According to PBEsol, Hf2PdPt3Au2 [C222] has a longitudinal speed of sound in a polycrystal of 4.349 km/s, a transverse speed of sound in a polycrystal of 2.265 km/s and an elastic Debye temperature of 297.5 K.
At the PBEsol level, BaSrAl4 [Imm2] shows a longitudinal speed of sound in a polycrystal of 4.997 km/s, a transverse speed of sound in a polycrystal of 3.108 km/s and an elastic Debye temperature of 347.4 K.
At the PET-OMat-S (machine-learned potential) level, VCoSi [F-43m] shows a longitudinal speed of sound in a polycrystal of 7.436 km/s, a transverse speed of sound in a polycrystal of 4.082 km/s and an elastic Debye temperature of 572.2 K.
According to PBEsol, SrLa2Al2 [Cmmm] has a longitudinal speed of sound in a polycrystal of 3.456 km/s, a transverse speed of sound in a polycrystal of 1.992 km/s and an elastic Debye temperature of 205.3 K.
According to PBEsol, Sn2Si3Ge3 [Cm] has a longitudinal speed of sound in a polycrystal of 5.210 km/s, a transverse speed of sound in a polycrystal of 3.064 km/s and an elastic Debye temperature of 349.6 K.
According to PBEsol, HfZr3In2 [P-3m1] has a longitudinal speed of sound in a polycrystal of 4.505 km/s, a transverse speed of sound in a polycrystal of 2.410 km/s and an elastic Debye temperature of 288.4 K.
According to PBEsol, Nb2CrMo3 [R-3m] has a longitudinal speed of sound in a polycrystal of 5.692 km/s, a transverse speed of sound in a polycrystal of 2.199 km/s and an elastic Debye temperature of 295.0 K.
At the PBEsol level, Co3Ni5 [P2/m] shows a longitudinal speed of sound in a polycrystal of 6.500 km/s, a transverse speed of sound in a polycrystal of 3.587 km/s and an elastic Debye temperature of 545.3 K.
According to PBEsol, GaAlB2N4 [Cm] has a longitudinal speed of sound in a polycrystal of 10.44 km/s, a transverse speed of sound in a polycrystal of 6.096 km/s and an elastic Debye temperature of 995.2 K.
At the PBEsol level, Cd5ZnSe2S2Te2 [Cm] shows a longitudinal speed of sound in a polycrystal of 3.662 km/s, a transverse speed of sound in a polycrystal of 1.732 km/s and an elastic Debye temperature of 191.6 K.
At the PBEsol level, Al2Ga2GeO8 [C2/m] shows a longitudinal speed of sound in a polycrystal of 7.744 km/s, a transverse speed of sound in a polycrystal of 4.192 km/s and an elastic Debye temperature of 635.0 K.
According to PBEsol, ScTa5 [Cmmm] has a longitudinal speed of sound in a polycrystal of 4.019 km/s, a transverse speed of sound in a polycrystal of 1.901 km/s and an elastic Debye temperature of 242.0 K.